Calculated properties

HSE06 gives Mn4Rh4Co3IrSi4 (space group P-43m) a density of states within about 0.4 eV of the Fermi level of 0.173 states/eV per atom, a spin polarisation near the Fermi level of 68.92 % and a largest spin moment on one atom of 3.897 μB.
HSE06 gives Hg substituting for Zn in Nb3Zn (space group Pm-3n) (1 of 8 replaced) a density of states within about 0.4 eV of the Fermi level of 0.935 states/eV per atom.
r2SCAN predicts that Mo substituting for Nb in CaNb2Ru3 (space group P4/mmm) (1 of 8 replaced) has a density of states within about 0.4 eV of the Fermi level of 0.787 states/eV per atom.
HISS+SOC gives B substituting for N (site 2 of 3) in N5Ti2W3 (space group P-6m2) (1 of 20 replaced) a density of states within about 0.4 eV of the Fermi level of 0.139 states/eV per atom.